First-principles data

Q: What does r2SCAN give for an O atom (bonded to 2 In and 2 Zn; 2.95 Å from the defect) at an O vacancy holding one H (charge -1; as H on metal; the missing O was bonded to 1 In and 2 Ga; nearest metals Ga at 1.6 Å, In at 2.3 Å, Ga at 2.6 Å, Zn at 3.5 Å and Ga at 3.5 Å) in amorphous InGaZnO4 with a low mass density of 5.53 g cm⁻³ (remark: not checked against measurements; a learned potential made the glass; metals trap two of the electrons, and in HSE06 such forms are almost never as stable as charge +1; includes a lasting rearrangement of the glass; without the cell's charged background, about 0.2 eV higher per unit of positive charge; with the core hole its sign may differ)?
A: The initial-state oxygen 1s core-electron binding energy minus its mean value in the film without defects is -0.49 eV and the change in the atom's initial-state O 1s binding energy on introducing the defect is -0.02 eV.